With r2SCAN+rVV10, we obtain for RbGdSe2 [R-3m] (temperature: 600 K) a κ_L along a in a single 100 nm grain of 1.7 W/(m K), an intragranular κ_lat along the b axis (grain size 100 nm) of 1.7 W/(m K) and a phonon thermal conductivity in the c direction inside one 100 nm grain of 0.88 W/(m K).
With r2SCAN+U, we obtain for RbNiCl3 [P63/mmc] (at 300 K) a κ_L along a in a single 100 nm grain of 0.39 W/(m K), an intragranular κ_lat along the b axis (grain size 100 nm) of 0.39 W/(m K) and a phonon thermal conductivity in the c direction inside one 100 nm grain of 3.0 W/(m K).
With r2SCAN+rVV10, we obtain for EuPSe3 [P21/c] (temperature: 300 K) a κ_L along a in a single 100 nm grain of 0.77 W/(m K), an intragranular κ_lat along the b axis (grain size 100 nm) of 0.81 W/(m K) and a phonon thermal conductivity in the c direction inside one 100 nm grain of 0.99 W/(m K).
With DFT (r2SCAN), we obtain for orthorhombic MoGe2 (temperature: 300 K) (remark: metallic, and in good metals electrons carry most of the heat; the lattice part leaves out scattering by electrons, so may be too high) a κ_L along a in a single 100 nm grain of 9.9 W/(m K), an intragranular κ_lat along the b axis (grain size 100 nm) of 11 W/(m K) and a phonon thermal conductivity in the c direction inside one 100 nm grain of 8.9 W/(m K).
Calculations on Mg3B7O13F [R3c] (at 300 K) with DFT (r2SCAN) yield a κ_L along a in a single 100 nm grain of 7.9 W/(m K), an intragranular κ_lat along the b axis (grain size 100 nm) of 7.9 W/(m K) and a phonon thermal conductivity in the c direction inside one 100 nm grain of 7.7 W/(m K).
Calculations on Rb2GeS3 [C2/m] (at 300 K) with r2SCAN+rVV10 yield a κ_L along a in a single 100 nm grain of 0.53 W/(m K), an intragranular κ_lat along the b axis (grain size 100 nm) of 0.78 W/(m K) and a phonon thermal conductivity in the c direction inside one 100 nm grain of 0.47 W/(m K).
Calculations on β-Ca3N2 (temperature: 600 K) with DFT (r2SCAN) yield a κ_L along a in a single 100 nm grain of 2.9 W/(m K), an intragranular κ_lat along the b axis (grain size 100 nm) of 2.9 W/(m K) and a phonon thermal conductivity in the c direction inside one 100 nm grain of 3.4 W/(m K).
Calculations on ordered MgTe0.5S0.5 [R3m] (temperature: 600 K) with r2SCAN+rVV10 yield a κ_L along a in a single 100 nm grain of 4.2 W/(m K), an intragranular κ_lat along the b axis (grain size 100 nm) of 4.2 W/(m K) and a phonon thermal conductivity in the c direction inside one 100 nm grain of 2.3 W/(m K).
With DFT (r2SCAN), we obtain for ZnPdScO4 [C2/c] (temperature: 600 K) a κ_L along a in a single 100 nm grain of 6.3 W/(m K), an intragranular κ_lat along the b axis (grain size 100 nm) of 5.0 W/(m K) and a phonon thermal conductivity in the c direction inside one 100 nm grain of 5.1 W/(m K).
With r2SCAN+rVV10, we obtain for Ga5As3Se3 [Pmm2] (at 300 K) a κ_L along a in a single 100 nm grain of 8.6 W/(m K), an intragranular κ_lat along the b axis (grain size 100 nm) of 3.1 W/(m K) and a phonon thermal conductivity in the c direction inside one 100 nm grain of 4.3 W/(m K).
Calculations on KNaV2O6 [C2/c] (at 300 K) with DFT (r2SCAN) yield a κ_L along a in a single 100 nm grain of 1.5 W/(m K), an intragranular κ_lat along the b axis (grain size 100 nm) of 1.1 W/(m K) and a phonon thermal conductivity in the c direction inside one 100 nm grain of 2.5 W/(m K).
With r2SCAN+rVV10, we obtain for A7 P [R-3m] (at 600 K) (remark: metallic, and in good metals electrons carry most of the heat; by r2SCAN, their part is 19 W/(m K) at 300 K; the lattice part leaves out scattering by electrons, so may be too high) a κ_L along a in a single 100 nm grain of 13 W/(m K), an intragranular κ_lat along the b axis (grain size 100 nm) of 13 W/(m K) and a phonon thermal conductivity in the c direction inside one 100 nm grain of 3.7 W/(m K).
Calculations on Cd3TeSe2 [Fdd2] (temperature: 300 K) with r2SCAN+rVV10 yield a κ_L along a in a single 100 nm grain of 1.6 W/(m K), an intragranular κ_lat along the b axis (grain size 100 nm) of 1.4 W/(m K) and a phonon thermal conductivity in the c direction inside one 100 nm grain of 1.6 W/(m K).
Calculations on Ca2PdNbO6 [P21/m] (temperature: 300 K) with DFT (r2SCAN) yield a κ_L along a in a single 100 nm grain of 3.8 W/(m K), an intragranular κ_lat along the b axis (grain size 100 nm) of 4.5 W/(m K) and a phonon thermal conductivity in the c direction inside one 100 nm grain of 3.3 W/(m K).
Calculations on Sr3CoScO6 [R-3c] (at 300 K) with r2SCAN+U yield a κ_L along a in a single 100 nm grain of 4.3 W/(m K), an intragranular κ_lat along the b axis (grain size 100 nm) of 4.3 W/(m K) and a phonon thermal conductivity in the c direction inside one 100 nm grain of 11 W/(m K).
With r2SCAN+U, we obtain for orthorhombic PrCrO3 (temperature: 600 K) a κ_L along a in a single 100 nm grain of 2.8 W/(m K), an intragranular κ_lat along the b axis (grain size 100 nm) of 2.8 W/(m K) and a phonon thermal conductivity in the c direction inside one 100 nm grain of 2.9 W/(m K).
Calculations on Cs2MnSnTe4 [Fddd] (at 300 K) with r2SCAN+rVV10 yield a κ_L along a in a single 100 nm grain of 0.72 W/(m K), an intragranular κ_lat along the b axis (grain size 100 nm) of 0.28 W/(m K) and a phonon thermal conductivity in the c direction inside one 100 nm grain of 0.22 W/(m K).
With r2SCAN+U, we obtain for Mg2CoF6 [R3] (temperature: 600 K) a κ_L along a in a single 100 nm grain of 2.6 W/(m K), an intragranular κ_lat along the b axis (grain size 100 nm) of 2.6 W/(m K) and a phonon thermal conductivity in the c direction inside one 100 nm grain of 2.5 W/(m K).
Calculations on K2Hf2O5 [Pnna] (at 300 K) with DFT (r2SCAN) yield a κ_L along a in a single 100 nm grain of 1.6 W/(m K), an intragranular κ_lat along the b axis (grain size 100 nm) of 1.6 W/(m K) and a phonon thermal conductivity in the c direction inside one 100 nm grain of 1.3 W/(m K).
With r2SCAN+U, we obtain for ilmenite-type ZnMnO3 (temperature: 300 K) a κ_L along a in a single 100 nm grain of 7.3 W/(m K), an intragranular κ_lat along the b axis (grain size 100 nm) of 7.3 W/(m K) and a phonon thermal conductivity in the c direction inside one 100 nm grain of 4.7 W/(m K).
Calculations on MgZrO3 [R-3] (temperature: 600 K) with DFT (r2SCAN) yield a κ_L along a in a single 100 nm grain of 3.3 W/(m K), an intragranular κ_lat along the b axis (grain size 100 nm) of 3.3 W/(m K) and a phonon thermal conductivity in the c direction inside one 100 nm grain of 3.1 W/(m K).
With DFT (r2SCAN), we obtain for CaHfS3 [Pnma] (at 600 K) a κ_L along a in a single 100 nm grain of 1.1 W/(m K), an intragranular κ_lat along the b axis (grain size 100 nm) of 1.1 W/(m K) and a phonon thermal conductivity in the c direction inside one 100 nm grain of 1.0 W/(m K).
Calculations on Gd4Zr3O12 [P-1] (at 600 K) with DFT (r2SCAN) yield a κ_L along a in a single 100 nm grain of 1.6 W/(m K), an intragranular κ_lat along the b axis (grain size 100 nm) of 1.6 W/(m K) and a phonon thermal conductivity in the c direction inside one 100 nm grain of 1.5 W/(m K).
With r2SCAN+rVV10, we obtain for KAgTe [P63/mmc] (temperature: 300 K) a κ_L along a in a single 100 nm grain of 1.2 W/(m K), an intragranular κ_lat along the b axis (grain size 100 nm) of 1.2 W/(m K) and a phonon thermal conductivity in the c direction inside one 100 nm grain of 0.51 W/(m K).
Calculations on Ag2GeO3 [P212121] (temperature: 300 K) with DFT (r2SCAN) yield a κ_L along a in a single 100 nm grain of 1.4 W/(m K), an intragranular κ_lat along the b axis (grain size 100 nm) of 1.0 W/(m K) and a phonon thermal conductivity in the c direction inside one 100 nm grain of 1.2 W/(m K).
With DFT (r2SCAN), we obtain for YMgCrS4 [Imma] (temperature: 600 K) a κ_L along a in a single 100 nm grain of 2.8 W/(m K), an intragranular κ_lat along the b axis (grain size 100 nm) of 3.0 W/(m K) and a phonon thermal conductivity in the c direction inside one 100 nm grain of 2.2 W/(m K).
With DFT (r2SCAN), we obtain for Sc2O3 [R-3c] (at 600 K) a κ_L along a in a single 100 nm grain of 5.6 W/(m K), an intragranular κ_lat along the b axis (grain size 100 nm) of 5.6 W/(m K) and a phonon thermal conductivity in the c direction inside one 100 nm grain of 5.2 W/(m K).
With DFT (r2SCAN), we obtain for ordered Mg0.5Cd0.5S [P3m1] (temperature: 300 K) a κ_L along a in a single 100 nm grain of 8.6 W/(m K), an intragranular κ_lat along the b axis (grain size 100 nm) of 8.6 W/(m K) and a phonon thermal conductivity in the c direction inside one 100 nm grain of 4.0 W/(m K).
With DFT (r2SCAN), we obtain for CsAs3O8 [C2/c] (temperature: 300 K) a κ_L along a in a single 100 nm grain of 2.0 W/(m K), an intragranular κ_lat along the b axis (grain size 100 nm) of 1.9 W/(m K) and a phonon thermal conductivity in the c direction inside one 100 nm grain of 3.0 W/(m K).
Calculations on Cu2ZnO4 [R3m] (temperature: 600 K) with DFT (r2SCAN) yield a κ_L along a in a single 100 nm grain of 5.2 W/(m K), an intragranular κ_lat along the b axis (grain size 100 nm) of 5.2 W/(m K) and a phonon thermal conductivity in the c direction inside one 100 nm grain of 4.8 W/(m K).
Calculations on ordered MgTe0.8S0.2 [P3m1] (temperature: 300 K) with r2SCAN+rVV10 yield a κ_L along a in a single 100 nm grain of 4.3 W/(m K), an intragranular κ_lat along the b axis (grain size 100 nm) of 4.3 W/(m K) and a phonon thermal conductivity in the c direction inside one 100 nm grain of 1.4 W/(m K).
With r2SCAN+rVV10, we obtain for AlSiSe3 [P-31m] (temperature: 600 K) a κ_L along a in a single 100 nm grain of 4.0 W/(m K), an intragranular κ_lat along the b axis (grain size 100 nm) of 4.0 W/(m K) and a phonon thermal conductivity in the c direction inside one 100 nm grain of 0.54 W/(m K).